With SevenNet-l3i5 (machine-learned potential), we obtain for Pd₄CoNi₃Ge₄ in #121 a heat of formation of -0.5 eV/atom. Calculations on BaAg₂SiSe₂Te₂ in #5 with SevenNet-l3i5 (machine-learned potential) yield a heat of formation of -0.7 eV/atom. With MACE-MPA-0 (machine-learned potential), we obtain for RhNiPt3 in Cm a heat of formation of 0.0 eV/atom. With PET-OMAD-S+D3(BJ) (machine-learned potential), we obtain for K5RbBr6 in Cm a heat of formation of -2.0 eV/atom.